First-principles data

Calculations on germanium replacing nitrogen (GeN) in β-silicon nitride (charge -2, spin 1/2, on the N site with 3 Si at a mean 1.74 Å, about Cs symmetry, nucleus: N with 3 Si at 1.71 to 1.74 Å, 4.5 Å from the atom with the most spin, mean of 2 alike) with r²SCAN on HSE06 geometries (remark: this charge is never the stable one) yield a quadrupole coupling eQVzz/h of ¹⁴N of -2.02 MHz and a net spin on the atom (in its Voronoi cell) of 0.008 electrons.
With r²SCAN on HSE06 geometries, we obtain for a nitrogen interstitial (N_i) in 3C-silicon carbide (F-43m) (3C polytype, charge 0, spin 1/2, about C2v symmetry, nucleus: N with 1 C at 1.38 Å and 2 Si at 1.70 Å, part of the defect, 1.38 Å from the atom with the most spin) a quadrupole coupling eQVzz/h of ¹⁴N of -4.31 MHz and a net spin on the atom (in its Voronoi cell) of 0.068 electrons.
Calculations on a nitrogen self-interstitial (N_i) in wurtzite aluminum nitride (charge -2, spin 1/2, about Cs symmetry, nucleus: N with 4 Al at 1.75 to 1.97 Å, with the most spin) with r²SCAN on HSE06 geometries (remark: this charge is never the stable one) yield a quadrupole coupling eQVzz/h of ¹⁴N of 2.19 MHz and a net spin on the atom (in its Voronoi cell) of 0.424 electrons.
With r²SCAN on HSE06 geometries, we obtain for an oxygen vacancy adjacent to a nitrogen antisite on the oxygen site (VO–NO) in disilicon dinitride oxide (Si2N2O) (Cmc2_1) (charge 0, spin 1/2, about Cs symmetry, nucleus: N with 2 Si at 1.69 Å, part of the defect and with the most spin) a quadrupole coupling eQVzz/h of ¹⁴N of 5.07 MHz and a net spin on the atom (in its Voronoi cell) of 0.782 electrons.
With r²SCAN on HSE06 geometries, we obtain for a gallium vacancy adjacent to germanium replacing gallium (VGa–GeGa) in wurtzite gallium nitride (charge +1, spin 3/2, about C1 symmetry, nucleus: N with 3 Ga at 1.92 to 1.94 Å, 3.6 Å from the atom with the most spin, mean of 2 alike) (remark: the ground state is unsure) a quadrupole coupling eQVzz/h of ¹⁴N of 3.89 MHz and a net spin on the atom (in its Voronoi cell) of 0.815 electrons.
Calculations on a boron self-interstitial (B_i) in c-boron nitride (charge +2, spin 1/2, about C3v symmetry, nucleus: N with 4 B at 1.50 to 1.59 Å, 2.49 Å from the atom with the most spin, mean of 3 alike) with r²SCAN on HSE06 geometries (remark: this charge is never the stable one) yield a quadrupole coupling eQVzz/h of ¹⁴N of 0.46 MHz and a net spin on the atom (in its Voronoi cell) of 0.023 electrons.
Calculations on nitrogen replacing oxygen adjacent to aluminum replacing zinc (NO–AlZn) in IGZO (InGaZnO4) (P2/m) (Ga and Zn ordered in rows, charge +1, spin 1/2, on the O site with 2 Ga and 2 Zn at a mean 2.03 Å, about Cs symmetry, nucleus: N with 1 Al at 1.91 Å and 2 Ga at 1.96 to 1.97 Å, part of the defect and with the most spin) with r²SCAN on HSE06 geometries yield a quadrupole coupling eQVzz/h of ¹⁴N of 4.25 MHz and a net spin on the atom (in its Voronoi cell) of 0.818 electrons.
With r²SCAN on HSE06 geometries, we obtain for silicon replacing indium adjacent to nitrogen replacing oxygen (SiIn–NO) in c-indium(III) oxide (charge +3, spin 1/2, on the In site with 6 O at a mean 2.19 Å, about C1 symmetry, nucleus: N with 1 O at 1.36 Å and 1 Si at 1.79 Å, part of the defect and with the most spin) a quadrupole coupling eQVzz/h of ¹⁴N of -5.17 MHz and a net spin on the atom (in its Voronoi cell) of 0.709 electrons.